DFT results

When P42/mnm SnO2(101) on Pnma PbCl2(101) is calculated with r²SCAN+rVV10 with HSE06 band edges, the valence band offset (SnO2 relative to PbCl2) is -0.529 eV and the conduction band offset (SnO2 relative to PbCl2) is -1.93 eV.
We ran r²SCAN+rVV10 with HSE06 band edges on cubic NaF(100) on cubic Rb2PtCl6(100), fit 2 and found that its valence band offset (NaF relative to Rb2PtCl6) is -2.27 eV and its conduction band offset (NaF relative to Rb2PtCl6) is 3.55 eV.